Simulation summary

LAK on r²SCAN geometries run on amorphous InGaZnO4 quenched at 3 K/ps, O atom (bonded to 1 In, 1 Ga and 1 Zn; 3.75 Å from the defect) at an O vacancy (charge +2; the missing O was bonded to 2 In, 1 Ga and 1 Zn; nearest metals In at 2.3 Å, Zn at 2.4 Å, In at 2.4 Å, Ga at 2.7 Å and Zn at 3.2 Å) (remark: such values missed their lab check; a learned potential made the glass; the sign means little, as η is near 1) finished: nuclear quadrupole coupling constant C_Q of ¹⁷O = 2.72 MHz